First-principles data

(111)-oriented vacancy-ordered double perovskite Rb₂TiCl₆ surface [Fm-3m], t_film = 5.9 Å
functional: DFT (LDA)
electron affinity: 4.76 eV

(11-20)-oriented YScInN₃ surface [P3m1], t_film = 5.0 Å
functional: DFT-PBE
electron affinity: 3.14 eV

(11-20)-oriented Cd₂HgZn₂S₅ surface [R3m], t_film = 4.0 Å
functional: HSE03
electron affinity: 3.57 eV

GeCrTe₃, atomically thin sheet
functional: DFT-r2SCAN
electron affinity: 4.47 eV

(001)-oriented Pb₃SSe₂ surface [Immm], t_film = 19.6 Å
functional: DFT-r2SCAN
electron affinity: 4.10 eV

(010)-oriented GeSi₂N₄ surface [P2₁/m], t_film = 4.5 Å
functional: DFT (LDA)
electron affinity: 5.60 eV

Si₂AsP, atomically thin sheet
functional: DFT-PBE
remark: doubtful
electron affinity: 3.87 eV

thortveitite-type In2Ge2O7 [C2/m], (110) surface, 5.3 Å film
functional: DFT-PBE
electron affinity: 5.84 eV

InGaSSe [R3m], atomically thin sheet, layer count 3
functional: PBE+D4
remark: doubtful
electron affinity: 4.93 eV

(11-20)-oriented In₄GaAs₄Sb surface [R3m], t_film = 6.5 Å
functional: DFT-PBEsol
electron affinity: 4.57 eV

CdCl₂ [R-3m], atomically thin sheet, layer count 2
functional: r2SCAN+rVV10
electron affinity: 3.92 eV

(001)-oriented ZnBi surface [Pbca], t_film = 8.3 Å
functional: DFT-PBEsol
electron affinity: 4.03 eV

In2AlSb2As [Imm2], (100) surface, 4.4 Å film
functional: DFT-PBEsol
electron affinity: 3.77 eV

(010)-oriented TlBiCl₄ surface [Cmmm], t_film = 5.1 Å
functional: DFT-PBEsol
electron affinity: 4.26 eV

BiOBr, atomically thin sheet
functional: DFT-PBEsol
electron affinity: 4.80 eV

Zn2BVAs4 [I-4], (100) surface, 5.3 Å film
functional: PW91
electron affinity: 4.46 eV

Ge₂SeS, atomically thin sheet
functional: DFT-PBE
electron affinity: 3.17 eV

(100)-oriented HfO₂ surface [Pca2₁], t_film = 7.8 Å
functional: HSE06@PBE
electron affinity: 2.52 eV
lab value: HfO2 (phase not stated): electron affinity 2.5 eV

(001)-oriented BaAg₂SnS₄ surface [I222], t_film = 8.3 Å
functional: PBEsol+D3(BJ)
electron affinity: 3.95 eV

(010)-oriented CdV₂O₆ surface [C2/m], t_film = 5.4 Å
functional: DFT-r2SCAN
electron affinity: 4.92 eV

MgCd2ZnS4 [P3m1], (11-20) surface, 10.0 Å film
functional: PW91
electron affinity: 3.73 eV

(11-20)-oriented wurtzite ZnTe surface, t_film = 6.4 Å
functional: BLYP
electron affinity: 2.69 eV
lab value: ZnTe (zincblende, F-43m): electron affinity 3.53 eV

As₂Te₃ [C2/m], atomically thin sheet, layer count 3
functional: r2SCAN+D3(BJ)-ATM
electron affinity: 4.23 eV

O3-NaCoO2 [R-3m], (11-20) surface, 8.7 Å film
functional: DFT-PBE
electron affinity: 3.11 eV

CdI2-type SnSe₂, atomically thin sheet, 1L
functional: r2SCAN+rVV10
electron affinity: 5.27 eV
lab value: SnSe2 (P-3m1): electron affinity 5.18 eV (n-type)

PbSnS₂ [P2₁/m], atomically thin sheet, 1L
functional: rev-vdW-DF2
remark: doubtful
electron affinity: 3.49 eV

w-BN [P63mc], (10-10) surface, 13.2 Å film
functional: DFT-PBEsol
electron affinity: 2.72 eV
lab value: BN (cubic, F-43m): electron affinity -0.3 eV

GeSb2STe3 [R3m], sheet, 2 layers
functional: LAK
remark: doubtful
electron affinity: 4.25 eV

Sn2BiSb3Te8 [Pm], sheet, 1 layer
functional: PBE0@PBE
electron affinity: 3.86 eV

(0001)-oriented hexagonal K₃Sb surface, t_film = 16.0 Å
functional: HSE06@PBE
electron affinity: 1.72 eV
lab value: K3Sb (hexagonal, P63/mmc): electron affinity 1.6 eV (n-type photocathode)

W2Mo2S5Se3 [Cm], sheet, 1 layer
functional: r2SCAN+D3(BJ)
remark: doubtful
electron affinity: 3.90 eV

(100)-oriented InGaAlAs₃ surface [Imm2], t_film = 8.3 Å
functional: DFT-PBE
electron affinity: 3.94 eV